Crystal; Case; Functional; Remark; QTAIM charge of the attacked Al center [e]; Leaving N Bader charge [e]; Partial charge (Bader) on the attacking H of the molecule [e]; AIM charge on the hydrogen atom being transferred [e]
Al3O3N glass; reaction Al-N + H2 → Al-H + H-N of one molecule with one Al-N bond, at one 1.92 Å bond picked for a low transition state, with the attacked Al bonded to 1 O and 3 N, and the leaving N to 4 Al at angles of 101°, 106° and 133° to the bond, at the transition state; r2SCAN+rVV10; "a learned potential made the glass; other bonds change too"; 2.45; -2.22; -0.36; 0.17